Computed values

InGaZnO4 in a low-density amorphous state at 5.24 g/cm³, O atom (neighbours Ga at 1.88 Å (which has 4 O), Ga at 1.90 Å (4 O), Zn at 1.98 Å (4 O)), defect-free, melt-quenched sample 2, broadened by 1 eV, energy scale aligned to the experimental peak of ZnO; r²SCAN with half a core hole (remark: such values missed their lab check; a learned potential made the glass); E_onset (O K-edge, σ = 0.25 Mb): 532.30 eV; center of mass of the O K-edge XAS spectrum between 528 and 548 eV: 538.93 eV; X-ray absorption peak energy Ep (O K edge, 1st of 2 peaks): 534.9 eV; position of the 2nd of 2 oxygen K-edge absorption peaks: 539.0 eV